compound, symmetry, system, theory, remark, γ_surf [J m⁻²]
Hf1 S2, Fd-3m, "(001) slab, 5.1 Å thick", hybrid DFT (HSE06), -, 0.5
D019 Ni₃In, -, "(0001) slab, 4.2 Å thick", DFT-PBEsol, -, 1.7
I1 N3 Rb2, P4/mbm, "(100) slab, 6.2 Å thick", DFT-PBEsol, -, 0.2
PtBiS, P213, "(001) surface, 12.6 Å film", DFT (LDA), doubtful: it includes the strain energy of another functional's geometry, 0.7
Hf2CoAu, P21/m, "(001) surface, 12.2 Å film", DFT-PBEsol, -, 1.8
LaAu2ZnGa2, P-3m1, "(11-20) surface, 8.7 Å film", DFT (r2SCAN), -, 1.0
Mg1 Pb1 Se2, R3m, "(11-20) slab, 12.0 Å thick", DFT-PBEsol, -, 0.4
rhombohedral HoOF, -, "(10-11) slab, 9.7 Å thick", MACE-MPA-0+D3(BJ) (machine-learned potential), -, 1.6
As1 Rh1 S1, P2₁3, "(001) slab, 14.4 Å thick", DFT (r2SCAN), -, 1.2
C1 Nb1 V2, Cmcm, "(010) slab, 13.2 Å thick", r2SCAN+D3(BJ)-ATM, -, 3.3
Au3 V1, P4/nmm, "(110) slab, 6.6 Å thick", PET-OMat-S (machine-learned potential), -, 1.1
rock-salt PbPo, -, "(001) slab, 9.9 Å thick", hybrid DFT (HSE06), -, 0.2
delta-LiAlO₂, -, "(110) slab, 9.6 Å thick", LAK, doubtful: it includes the strain energy of another functional's geometry, 2.2
Cd3 S4 Se2 Zn3, C2, "(100) slab, 12.1 Å thick", hybrid DFT (HSE06), -, 0.3
MgZrPdZn, F-43m, "(110) surface, 9.2 Å film", PET-OMat-S (machine-learned potential), -, 1.3
FeGeO3 clinopyroxene, C2/c, "(110) surface, 13.0 Å film", vdW-DF, doubtful: it includes the strain energy of another functional's geometry, 0.7
Ag1 Mg6 Pt2, P-3m1, "(10-11) slab, 7.2 Å thick", SevenNet-0 (machine-learned potential), -, 0.6
Al3 Rh7, C2/m, "(100) slab, 12.8 Å thick", AM05, doubtful: it includes the strain energy of another functional's geometry, 2.5
Y3Au5, P-62m, "(10-10) surface, 18.9 Å film", hybrid DFT (HSE06), doubtful: it includes the strain energy of another functional's geometry, 1.3
PbFCl-type BaFI, -, "(100) slab, 13.8 Å thick", DFT-PBEsol, -, 0.4
Se3 Tl2 Zr1, P2₁/m, "(010) slab, 6.0 Å thick", r2SCAN+rVV10, doubtful: it includes the strain energy of another functional's geometry, 0.5
SrAl2Te4, I422, "(100) surface, 12.3 Å film", hybrid DFT (HSE06), -, 0.2
Ni1 Rh1 Si4, R-3m, "(11-20) slab, 5.8 Å thick", DFT-PBEsol, -, 1.6
Ba1 Ca2 Mg1, P4/mmm, "(110) slab, 8.3 Å thick", PET-OMAD-S (machine-learned potential), -, 0.4